First-principles data

With DFT-PBEsol, we obtain for Ga3PSb2 in P3m1, No. 156 ([11-20] axis strained by +3%, remaining dimensions unchanged) an average nearest-neighbour interatomic distance of 2.509 Å, a shortest Sb–X distance (X in the first shell) of 2.606 Å and a longest Sb–neighbour distance in the first coordination sphere of 2.665 Å.